Simulation summary

| Compound | Space group | Functional | Calculated direct gap Eg^dir [eV] |
|---|---|---|---|
| silver bismuth oxide AgBi2O6 | C2/m, #12 | HSE06 hybrid DFT | 1.09 |